Simulation summary

When the reaction N-H* + HfCl4 → N-HfCl3* + HCl at a full inhibitor layer of dichlorodimethylsilane (bound by SiMe2Cl2 + H* → SiC2H6Cl* + HCl; 2.6 per nm²), less one molecule per cell, on non-crystalline Si3N4 with 4.3 surface NH2 and 4.3 surface NH per square nanometer (10 Pa gas pressure, 1.16 nm² cell) is calculated with transition-state theory on r2SCAN+rVV10 (remark: not checked against measurements; from a constrained structure, not a true saddle; its edge-sharing tetrahedra may be unusually reactive; one patch of a glass that a learned potential made; the products lie above the transition state; the slab has a lower form; with estimated vibrations), the Arrhenius activation energy for reaction from the adsorbed state (250 °C) is 1.15 eV, the log10 of the attempt frequency for reaction from the adsorbed state in s⁻¹ at 250 °C is 13.1, the lg(k/s⁻¹) for the reaction starting from the adsorbed state, 250 °C is 2.0 and the log10 of the reaction probability at 250 °C is -1.2.
When the reaction [C4H6O2]H* + RuO4 → [C4H6O2]ORuO2(OH)* at a full inhibitor layer of butanoic acid (bound by nPrCOOH + OH* → C4H7O2* + H2O; 0.7 per nm²) on methylated amorphous SiO2 with 2.8 × 10¹⁴ Si-CH3/cm² and 1.4 × 10¹⁴ OH/cm² (SiOCH model) (10 Pa gas pressure, 1.45 nm² cell) is calculated with transition-state theory on optB88-vdW//r2SCAN+rVV10 (remark: not checked against measurements; one patch of a glass that a learned potential made; the slab may have a lower form; with estimated vibrations), the Arrhenius activation energy for reaction from the adsorbed state (250 °C) is 0.89 eV, the lg(k/s⁻¹) for the reaction starting from the adsorbed state, 250 °C is 3.6, the log10 of the back-reaction rate constant in s⁻¹ at 250 °C is 1.5 and the log10 of the forward rate per site in s⁻¹ at 250 °C, ignoring the reverse reaction is -4.3.
When the reaction RuO4 → RuO2* + O* + O* (in which further bonds part too) on clean TiN(100) surface (10 Pa gas pressure, 1.16 nm² cell) is calculated with transition-state theory on r2SCAN+rVV10 (remark: this method missed its lab check on sticking probabilities; a higher saddle may lie on the way; other bonds change too; the adsorbed molecule has a nearly broken bond), the Arrhenius activation energy for reaction from the adsorbed state (250 °C) is 1.75 eV, the log10 of the attempt frequency for reaction from the adsorbed state in s⁻¹ at 250 °C is 12.9, the lg(k/s⁻¹) for the reaction starting from the adsorbed state, 250 °C is -4.0 and the log10 of the forward rate per site in s⁻¹ at 250 °C, ignoring the reverse reaction is -4.0.
When the reaction [C2H5S]* + HfCl4 → Cl* + [C2H5S]HfCl3 at a full inhibitor layer of ethanethiol (bound by EtSH → C2H5S* + ½ H2; 6.1 per nm²) on bare Cu(111) (1.48 nm² cell, gas at 10 Pa) is calculated with transition-state theory on optB88-vdW//r2SCAN+rVV10 (remark: not checked against measurements; a lower path may exist; from a constrained structure, not a true saddle; the top may be a constrained point on the way into the layer; with estimated vibrations), the Arrhenius activation energy for reaction from the adsorbed state (250 °C) is 1.24 eV, the lg(k/s⁻¹) for the reaction starting from the adsorbed state, 250 °C is 0.8, the log10 of the back-reaction rate constant in s⁻¹ at 250 °C is 11.7 and the log10 of the reaction probability at 250 °C is -12.8.
When the reaction Mo(PhEt)2 → C16H19Mo* + H* (by C-H scission; Mo(PhEt)2 = bis(ethylbenzene)molybdenum) on bare molybdenum(110) (10 Pa gas pressure, 1.12 nm² cell) is calculated with transition-state theory on optB88-vdW//r2SCAN+rVV10 (remark: r2SCAN+rVV10 missed its lab check on sticking probabilities; a lower path may exist; crowded by its periodic images; the adsorbed molecule has a nearly broken bond), the Arrhenius activation energy for reaction from the adsorbed state (250 °C) is 0.35 eV and the lg(k/s⁻¹) for the reaction starting from the adsorbed state, 250 °C is 10.6.
We ran transition-state theory on rev-vdW-DF2//r2SCAN+rVV10 on the reaction Hf(OiPr)4 → C12H27HfO4* + H* (by C-H scission; Hf(OiPr)4 = tetraisopropoxohafnium) at a full inhibitor layer of acetic acid (bound by AcOH → C2H3O2* + ½ H2; 7.4 per nm²), less one molecule per cell, on bare tungsten(110) (10 Pa gas pressure, 1.48 nm² cell) (remark: not checked against measurements; with estimated vibrations) and found that its Arrhenius activation energy for reaction from the adsorbed state (250 °C) is 2.42 eV, its lg(k/s⁻¹) for the reaction starting from the adsorbed state, 250 °C is -13.7, its log10 of the back-reaction rate constant in s⁻¹ at 250 °C is 11.0 and its log10 of the reaction probability at 250 °C is -28.5.
When the reaction [C4H10O3P]H* + MoCl5 → [C4H10O3P]MoCl4* + HCl at a full inhibitor layer of butylphosphonic acid (bound by BuPO3H2 → PC4H10O3* + ½ H2; 5.7 per nm²) on bare ruthenium(0001) (10 Pa gas pressure, 1.57 nm² cell) is calculated with transition-state theory on r2SCAN+rVV10 (remark: not checked against measurements; each molecule is taken to wait as the bound ion; from a constrained structure, not a true saddle; the adsorbed precursor is ionized, so this holds only at about one per cell; the reference layer relaxed to a lower form; with estimated vibrations), the Arrhenius activation energy for reaction from the adsorbed state (400 °C) is 4.22 eV, the log10 of the attempt frequency for reaction from the adsorbed state in s⁻¹ at 400 °C is 11.4 and the lg(k/s⁻¹) for the reaction starting from the adsorbed state, 400 °C is -20.2.
We ran transition-state theory on rev-vdW-DF2//r2SCAN+rVV10 on the reaction HfCl4 → HfCl3* + Cl* at a full inhibitor layer of (dimethylamino)trimethylsilane (bound by SiMe3(NMe2) + H* → SiC3H9* + C2H7N; 2.8 per nm²) on Cu2O(100) with 5.6 bridging OH per nm² (a model of copper's native oxide) (1.43 nm² cell, gas at 10 Pa) (remark: not checked against measurements; with estimated vibrations) and found that its Arrhenius activation energy for reaction from the adsorbed state (250 °C) is 1.32 eV, its lg(k/s⁻¹) for the reaction starting from the adsorbed state, 250 °C is -1.7 and its log10 of the reaction probability at 250 °C is -16.2.
When the reaction Ru(tmm)(CO)3 → Ru(tmm)(CO)2* + CO (Ru(tmm)(CO)3 = tricarbonyl(trimethylenemethane)ruthenium) at a full inhibitor layer of (dimethylamino)trimethylsilane (bound by SiMe3(NMe2) + H* → SiC3H9* + C2H7N; 3.9 per nm²), less one molecule per cell, on amorphous Ta2O5 with 4.7 OH per nm² (1.27 nm² cell, gas at 10 Pa) is calculated with transition-state theory on optB88-vdW//r2SCAN+rVV10 (remark: not checked against measurements; one patch of a glass that a learned potential made; the slab has a lower form; with estimated vibrations), the Arrhenius activation energy for reaction from the adsorbed state (250 °C) is 1.97 eV, the lg(k/s⁻¹) for the reaction starting from the adsorbed state, 250 °C is -6.2, the log10 of the back-reaction rate constant in s⁻¹ at 250 °C is 11.4 and the log10 of the reaction probability at 250 °C is -18.5.
When the reaction O-H* + Hf(OtBu)4 → O-Hf(OtBu)3* + tBuOH (Hf(OtBu)4 = tetrakis(tert-butoxo)hafnium) at a full inhibitor layer of aniline (bound by aniline + OH* → C6H6N* + H2O; 4.2 per nm²), less one molecule per cell, on amorphous HfO2 with 6.7 OH per nm² (1.19 nm² cell, gas at 10 Pa) is calculated with transition-state theory on ωB97M-V//r2SCAN+rVV10 (remark: not checked against measurements; a surface atom is drawn up, over an unknown barrier; an unconfirmed saddle; crowded by its periodic images; one patch of a glass that a learned potential made; with estimated vibrations), the Arrhenius activation energy for reaction from the adsorbed state (250 °C) is 1.53 eV and the lg(k/s⁻¹) for the reaction starting from the adsorbed state, 250 °C is -3.9.
When the reaction Hf(NEtMe)4 → C12H31HfN4* + H* (by C-H scission, with further changes of bonds; Hf(NEtMe)4 = tetrakis(ethylmethylamido)hafnium) on clean TiSi2(001) with the C54 structure (10 Pa gas pressure, 1.57 nm² cell) is calculated with transition-state theory on optB88-vdW//r2SCAN+rVV10 (remark: r2SCAN+rVV10 missed its lab check on sticking probabilities; includes a rearrangement of the surface; other bonds change too; the slab has a lower form), the Arrhenius activation energy for reaction from the adsorbed state (250 °C) is 1.01 eV and the lg(k/s⁻¹) for the reaction starting from the adsorbed state, 250 °C is 1.9.
When the reaction HfCl4 → HfCl3* + Cl* at a full inhibitor layer of (dimethylamino)trimethylsilane (bound by SiMe3(NMe2) → SiC5H14N* + ½ H2; 2.0 per nm²), less one molecule per cell, on bare cobalt(0001) (10 Pa gas pressure, 1.47 nm² cell) is calculated with transition-state theory on optB88-vdW//r2SCAN+rVV10 (remark: not checked against measurements; from a constrained structure, not a true saddle; with estimated vibrations), the Arrhenius activation energy for reaction from the adsorbed state (250 °C) is 0.16 eV, the lg(k/s⁻¹) for the reaction starting from the adsorbed state, 250 °C is 11.6, the log10 of the back-reaction rate constant in s⁻¹ at 250 °C is 11.9 and the log10 of the forward rate per site in s⁻¹ at 250 °C, ignoring the reverse reaction is 4.1.
When the reaction O-[C3H9Si]* + MoCl5 → O-MoCl4* + [C3H9Si]Cl at a full inhibitor layer of (dimethylamino)trimethylsilane (bound by SiMe3(NMe2) + H* → SiC3H9* + C2H7N; 3.4 per nm²), less one molecule per cell, on amorphous TiO2 with 4.1 OH per nm² (1.46 nm² cell, gas at 10 Pa) is calculated with transition-state theory on r2SCAN+rVV10 (remark: not checked against measurements; from a constrained structure, not a true saddle; one patch of a glass that a learned potential made; the true top may be higher; with estimated vibrations), the Arrhenius activation energy for reaction from the adsorbed state (400 °C) is 0.09 eV, the log10 of the attempt frequency for reaction from the adsorbed state in s⁻¹ at 400 °C is 13.2, the lg(k/s⁻¹) for the reaction starting from the adsorbed state, 400 °C is 12.5, the log10 of the back-reaction rate constant in s⁻¹ at 400 °C is 10.5 and the log10 of the reaction probability at 400 °C is -0.2.
When the reaction O-H* + MoO2Cl2 → O-MoO2Cl* + HCl at a full inhibitor layer of ethanethiol (bound by EtSH + OH* → C2H5S* + H2O; 4.5 per nm²), less one molecule per cell, on amorphous Al2O3 surface bearing 7.2 OH groups per nm² (10 Pa gas pressure, 1.11 nm² cell) is calculated with transition-state theory on rev-vdW-DF2//r2SCAN+rVV10 (remark: not checked against measurements; one patch of a glass that a learned potential made; the slab has a lower form; with estimated vibrations), the Arrhenius activation energy for reaction from the adsorbed state (400 °C) is 0.57 eV, the lg(k/s⁻¹) for the reaction starting from the adsorbed state, 400 °C is 9.0, the log10 of the back-reaction rate constant in s⁻¹ at 400 °C is 11.1 and the log10 of the reaction probability at 400 °C is -1.9.